Eu2AlS3Br [P21] was studied in r²SCAN+rVV10, where its computed smallest valence-to-conduction band separation at the same k-point equals 0.11 eV.
Within HSE06, BeLi2TeBr2 [R3m] is found to have a computed smallest valence-to-conduction band separation at the same k-point of 3.71 eV.
Rb4BaS3 [Imm2] was studied in r²SCAN+rVV10, where its computed smallest valence-to-conduction band separation at the same k-point equals 2.45 eV.
Within HSE06, bismuth(V) fluoride [I4/m] is found to have a computed smallest valence-to-conduction band separation at the same k-point of 4.47 eV.